Al$_4$GaInSbAs$_5$ (Cm) by r2SCAN+D3(BJ) (remark: doubtful: it includes the strain energy of another functional's geometry) -> formation energy referenced to the Cm phases of InGaAl$_4$Sb$_6$ and InGaAl$_4$As$_6$ 29.39 meV atom⁻¹